First-principles data

GaN, W interstitial (Wᵢ), μ_tot(q = +4) = 0 μB, μ_tot(q = +3) = 1 μB, q = +4 in a metastable atomic configuration by DFT (r2SCAN) (remark: such values missed their lab check) → emission FWHM at 0 K for electron capture in charge state +4 0.36 eV
the reaction CH2NH2* → CH2NH* + H* on Cu(111) by RPBE//rev-vdW-DF2 → activation barrier relative to the adsorbed reactant 0.91 eV
2H-WS₂, Br substitutional on S (BrS) by r²SCAN+rVV10 with HSE06 band edges (remark: this method missed its lab check) → donor level (0/1+) above E_v 1.15 eV, donor level (0/1+) below E_c 0.43 eV
Al₃Ti [I4/mmm, No. 139], N at a vacancy trap on the Al sublattice, most stable of the nonequivalent Al vacancy sites, N with 3 Al and 2 Ti neighbors by DFT (r2SCAN) (remark: rough, from a coarse k-mesh) → relaxation volume -0.1 Å3
gas-phase reaction IrH(PF3)4 → Ir(PF3)4 + H by PBE0-D3(BJ) (remark: not checked against measurements) → reaction enthalpy at 298 K 338.4 kJ mol⁻¹, entropy of reaction at 298 K and 1 bar 144 J/(mol K)
Al(N(CH₃)₂)I2* → Al(N(CH₃)₂)I* + I* on the Al-terminated γ-TiAl(110) surface by harmonic transition-state theory on optB88-vdW//rev-vdW-DF2 (remark: the same calculation in rev-vdW-DF2 missed its lab check on barriers) → log₁₀ of the forward rate constant k_f (s⁻¹) at 200 °C 11.9, log₁₀ of the forward rate constant k_f (s⁻¹) at 300 °C 12.0, log₁₀ of the forward rate constant k_f (s⁻¹) at 400 °C 12.1, lg(k_rev/s⁻¹) at 300 °C, site-normalised, unit coverages 11.5, log10 of the reactive sticking probability at 300 °C 0.0
[Ni(CH₂N₅)₂(H₂O)₄](aq), octahedral, triplet, ligand bound by 2 ring N; ligand, in any protonation state: 5-aminotetrazolate by ωB97M-V/SMD//B3LYP-D4 with no outer waters → HOMO level -8.691 eV, LUMO energy (may be a diffuse state) 0.696 eV, continuum solvation energy -175.0 kJ mol⁻¹, net dipole moment 11.90 D
ScAl₃ [Pm-3m, No. 221], freestanding 0.47-nm-thick (111)-oriented thin film, [10-1] transport, 2 ML slab, 300 K by RPBE on rescaled r²SCAN geometries (remark: not checked against measurements) → ballistic electrical conductance per unit transverse length 5.56 G₀/nm, specific ballistic conductance G_b/A 0.902 ×10¹⁵ S/m², Sharvin conductance per unit area relative to the bulk value 1.61, conductivity relative to bulk at the same constant relaxation time 0.826
dried a-SiO₂ with strained, exposed Si atoms and 1.4 free OH groups per nm², N atom (in C9H24N3Zr; bonded to 2 C and Zr; N-C 1.44 to 1.45 Å, N-Zr 2.04 Å) of reacted Zr(NEtMe)4 (split into C9H24N3Zr (on O and Si) and C3H8N (on Si)), areal coverage of 0.69 per square nanometer by r²SCAN ΔSCF on r²SCAN+rVV10 geometries (remark: not checked against measurements; one small patch, and a learned potential made the glass; the surface is metastable, as it has a lower form; other products may be lower) → N 1s binding energy shift relative to N bonded to 2 C and Zr in gas-phase TEMAZ 0.25 eV, initial-state part of the N 1s shift (relative to N bonded to 2 C and Zr in gaseous Zr(NEtMe)4) 0.77 eV, final-state (screening) part of the N 1s shift (relative to N bonded to 2 C and Zr in gaseous Zr(NEtMe)4) -0.52 eV
otherwise H-covered Ge(110), reaction AsH2C(CH3)3(g) → AsHC(CH3)3* + H* (dissociative adsorption) at two bonded surface atoms (bare Ge and bare Ge), 1.36 nm² cell by r²SCAN+rVV10 → formed As-Ge bond length in the final state (FS) 2.47 Å, formed H-Ge bond length in the final state (FS) 1.54 Å
mono-F-terminated Si(100)-(2×1) (one F bonded to each dimer atom), etch step F2(g) → F (on a further Si and a further Si) + F (on its neighbour Si), with the surface's Si-Si parted (the first reaction of F2 near the Ge-Si dimer bond of (*Si)2(*SiF)GeF; Ge in place of the reacting Si atom), periodic surface cell, 1.18 nm² in area by r²SCAN+rVV10 → F···F separation in the transition state, a bond that is broken 1.45 Å, lower bound on the imaginary frequency of the first-order saddle point 129 cm^-1
reaction CCl₂Br(g) + e⁻ → CCl₂⁺(g) + Br⁻(g) + e⁻ by ωB97M-V//ωB97X-D3(BJ) (remark: not checked against measurements) → thermochemical threshold at 0 K 8.05 eV
amorphous phase of ZrO₂, reaction Zr-O + HCl → Zr-Cl + H-O of one molecule with one Zr-O bond, at the product geometry, for one 2.18 Å bond chosen as representative, which had 7 O around the attacked Zr and 3 Zr around the leaving O, at 102° and 103° to the bond by r²SCAN+rVV10 (remark: a learned potential made the glass; other bonds change too; the molecule splits at another bond first; the attacked bond doesn't fully break) → leaving-group distance d(Zr–O_lg) at the attacked Zr 2.32 Å, Zr···Cl separation of the attacked centre and the guest molecule's Cl 2.97 Å, interatomic distance between the reacting molecule's Cl and the migrating H 4.17 Å, O···H distance (leaving atom to transferred atom) 0.97 Å
bare RuAl(110) surface, surface Al atom (bonded to 6 Ru and Al, and to O of the adsorbate; 0.1 Å above the adsorbate-free surface's top heavy atom; one of 2 alike) beside intact adsorbed Si(OEt)4, areal coverage of 1.00 per square nanometer by r²SCAN+rVV10 (remark: at best metastable, as a reacted form is lower) → min. Al-Ru bond distance 2.59 Å, longest Al–Ru bond length 2.66 Å, Al-Al bond distance 2.94 Å, interatomic distance of the Al-O bond (substrate to adsorbate) 1.89 Å
gas-phase CH₃CH₂I activation by RhCl(PF₃)₂ through oxidative addition to yield Rh(C₂H₅)ClI(PF₃)₂ by PBE0-D3(BJ)//ωB97X-D3(BJ) (remark: the same calculation in ωB97M-V missed its lab check on activation energies; backside and radical paths weren't searched) → activation enthalpy ΔH‡ at 298 K for the singlet pathway from isolated reactants -7.5 kJ mol⁻¹
Hf₀.₅Zr₀.₅O₂ (polar orthorhombic Pca2₁) doped with Mg on 6.25% of the cation sublattice and charge-balanced by vacancies on 3.12% of O sites, (111) film, 0% biaxial strain, one Hf₁₅Zr₁₅Mg₂O₆₂ SQS by DFT-PBEsol (remark: not checked against measurements) → a 5.224 Å, b-axis lattice parameter 5.046 Å, unit-cell edge c 5.058 Å
a-InGaZnO (In:Ga:Zn = 3:1:2), O atom (bonded to 4 In; 2.83 Å from the defect) at interstitial H (charge -1; as H on metal; nearest metals In at 1.8 Å, In at 2.0 Å, In at 2.8 Å, In at 3.0 Å and In at 3.4 Å) by HSE06 on r²SCAN geometries (remark: such values missed their lab check; a learned potential made the glass; usually not the lowest form at this charge; includes a lasting rearrangement of the glass; the sign means little, as η is near 1) → ¹⁷O C_Q 2.71 MHz
gaseous SnH2Cl, name: chlorodihydridotin by binary-encounter-Bethe (BEB) theory on Hartree-Fock orbitals with an ωB97M-V threshold (remark: not checked against measurements) → 70 eV total electron ionisation (EI) cross-section 8.07 Å², 100 eV total electron ionisation (EI) cross-section 7.48 Å², 200 eV total electron ionisation (EI) cross-section 5.52 Å², 500 eV total electron ionisation (EI) cross-section 3.06 Å², 1000 eV total electron ionisation (EI) cross-section 1.81 Å²
InGaZnO₄ in a low-density amorphous state at 4.75 g/cm³, Zn atom (bonded to 4 O; 2.75 Å from the defect) at an O vacancy holding one H (charge -1; as H on metal; the missing O was bonded to 1 Ga and 2 Zn; nearest metals Ga at 1.8 Å, Zn at 2.3 Å, Zn at 2.7 Å, In at 3.1 Å and Ga at 3.8 Å) by DFT (r2SCAN) (remark: not checked against measurements; a learned potential made the glass; metals trap two of the electrons, and in HSE06 such forms are almost never as stable as charge +1; without the cell's charged background, about 0.2 eV higher per unit of positive charge; with the core hole its sign may differ) → Zn 1s binding energy shift in the initial-state approximation, relative to the Zn mean in the pristine film -0.01 eV, Zn 1s binding energy shift without final-state effects, relative to the same atom in the absence of the defect 0.45 eV
Nb, Re-vacancy complex (ReNb–VNb), lowest-energy structure on the migration pathway by RPBE (remark: the same calculation in PBEsol missed its lab check) → relaxation volume -12.0 Å3
reaction in which solvent water hydrolyzes the Hf–N bond of a Hf(OH)₃-NHHf(OH)₃ cluster mimicking an oxidized hafnium nitride surface, pure-water hydrolysis, 3 explicit water molecules added by PBE0-D3(BJ)/SMD//B3LYP-D4 (remark: this method missed its lab check; includes the metal's uptake of water; the metal may hold too few waters; forms with a further bridge, which can be much lower, were left out) → Gibbs free energy of the reactant complex relative to the separated reactants at 25 °C -128.0 kJ mol⁻¹, transition-state Gibbs energy with respect to the separated reactants (Hf–N scission, 25 °C) -82.1 kJ mol⁻¹, Gibbs free energy of the product complex relative to the separated reactants at 25 °C -176.6 kJ mol⁻¹
the reaction Mo(C6H6)2(g) + 2 SiCl4(g) + 4 H2(g) → MoSi2(s) + 2 C6H6(g) + 8 HCl(g) by RPBE//rev-vdW-DF2 (remark: this method missed its lab check, putting depositions too far uphill) → ZPE-uncorrected reaction energy (electronic energies only) 2.25 eV, Δ_rG at 200 °C, p_i = 1 bar for every gas -0.06 eV, Δ_rG at 300 °C, p_i = 1 bar for every gas -0.55 eV, Δ_rG at 400 °C, p_i = 1 bar for every gas -1.03 eV
HfSiO4 [I41/amd], interstitial H, in the lowest form on its migration path by hybrid DFT (HSE06) (remark: not checked against measurements) → min eig(P_ij), elastic dipole tensor, q = +1, E_F − E_VBM = 0 (positive for expansion) -0.5 eV, intermediate principal double-force moment of the defect (elastic dipole, positive = expansive), charge +1, Fermi level at the top of the valence band 2.6 eV, maximum principal elastic dipole, charge +1, E_F − E_VBM = 0 (positive for expansion) 5.9 eV
reaction NbCp(CO)4(g) + 16/3 SiH2Cl2(g) → NbSi2(s) + 10/3 SiHCl3(g) + 5/3 CH3CCH(g) + 4 CO(g) + 5/2 H2(g) + 2/3 HCl(g) by RPBE//rev-vdW-DF2 (remark: this method missed its lab check, putting depositions too far uphill) → ZPE-uncorrected reaction energy (electronic energies only) 4.10 eV, Δ_rG at 200 °C, p_i = 1 bar for every gas 0.07 eV, Δ_rG at 300 °C, p_i = 1 bar for every gas -0.70 eV, Δ_rG at 400 °C, p_i = 1 bar for every gas -1.46 eV